DFT results

Formula; System; Theory; Remark; Result
SiIOC(CH3)(CHC(CH3)(O)) adsorbed on Ru/Si-terminated CsCl-type RuSi(110); -; rev-vdW-DF2; -; "nearest-neighbour O_ads–Ru_surf distance 2.22 angstrom; nearest-neighbour C_ads–Ru_surf distance 2.41 angstrom; nearest-neighbour Si_ads–Ru_surf distance 2.38 angstrom; shortest Si(adsorbate)–Si(surface) bond length 2.74 angstrom; maximum C–C bond distance in the adsorbate 1.51 angstrom; max. C-O bond length (adsorbate) 1.32 angstrom"
monolayer MoSe₂ on monolayer WSe₂ in the antiparallel AbA BaB configuration; site letters run upward, anions uppercase, layers constrained to equal in-plane lattice constants, doped between two symmetric gate electrodes, Fermi statistics at 300 K, nuclei fixed; r2SCAN+rVV10; "not checked against measurements; rough if the carriers fill a light pocket"; "E_F − E_VBM at a hole doping of 3×10¹³ cm⁻² -52 meV; E_F − E_VBM at a hole doping of 1×10¹³ cm⁻² -1 meV; E_F − E_VBM at a hole doping of 0.3×10¹³ cm⁻² 38 meV; μ − E_CBM at an areal electron density of 0.3×10¹³ cm⁻² -38 meV; μ − E_CBM at an areal electron density of 1×10¹³ cm⁻² -8 meV; μ − E_CBM at an areal electron density of 3×10¹³ cm⁻² 9 meV"
amorphous In-Ga-Zn-O (In:Ga:Zn = 1:1:2); "In atom (neighbours O at 2.11, 2.12, 2.17, 2.24 and 2.31 Å; nearest metal In at 3.27 Å; 2.46 Å from the defect) at an O vacancy (charge +1; the missing O was bonded to 2 In and 2 Zn; nearest metals Zn at 1.9 Å, In at 2.0 Å, In at 2.5 Å, Zn at 3.0 Å and Ga at 3.4 Å)"; HSE06 on r2SCAN geometries; "a learned potential made the glass; this form is never the stable one in HSE06"; "spin-up minus spin-down s-electron count in the atomic PAW sphere 0.005 electrons; p-electron spin moment of the atom within its PAW sphere 0.005 electrons; d component of the site-projected spin magnetisation (PAW sphere) 0.003 electrons"
a single Cu adatom at an A step (with a square microfacet), with Ag in every second site of its edge, of Cu(111); -; DFT (PBEsol); the added element's arrangement is assumed; E_step − E_terrace (adatom at the lower step edge) -0.594 eV